Computed values

With r2SCAN+rVV10, we obtain for a C atom (bonded to 2 F and C, and to Co of the surface; one of 2 alike) of intact adsorbed hexafluorobutadiene on Co(0001) (clean surface) (θ = 1.19 nm⁻²) a minimum C–F bond length of 1.36 Å, a d_max(C–F) of 1.37 Å, a bond length d(C-C) of 1.47 Å, an adsorbate–substrate bond distance d(C–Co) of 1.90 Å and a height h above the top non-H atom of the adsorbate-free slab of 2.0 Å.
Calculations on a C atom (bonded to 3 F and C) of intact adsorbed CF3COOH on clean RuAl(110) surface (θ = 1.00 nm⁻²) with r2SCAN+rVV10 yield a minimum C–F bond length of 1.33 Å, a d_max(C–F) of 1.36 Å, a bond length d(C-C) of 1.52 Å and a height h above the top non-H atom of the adsorbate-free slab of 3.2 Å.
Calculations on a C atom (in a molecule with no bond to the surface; bonded to 2 F and C; one of 2 alike) of intact adsorbed hexafluorobutadiene on amorphous SiO2 with 4.1 OH groups/nm² (θ = 0.69 nm⁻²) with r2SCAN+rVV10 (remark: one small patch, and a learned potential made the glass; the surface is metastable, as it has a lower form) yield a minimum C–F bond length of 1.30 Å, a d_max(C–F) of 1.31 Å, a bond length d(C-C) of 1.33 Å and a height h above the top non-H atom of the adsorbate-free slab of -1.3 Å.
With r2SCAN+rVV10, we obtain for a C atom (bonded to 3 F and C) of intact adsorbed CF3COOH on clean Si-Co-Si trilayer-terminated CoSi2(111) (θ = 0.91 nm⁻²) (remark: at best metastable, as a reacted form is lower) a minimum C–F bond length of 1.33 Å, a d_max(C–F) of 1.35 Å, a bond length d(C-C) of 1.53 Å and a height h above the top non-H atom of the adsorbate-free slab of 2.8 Å.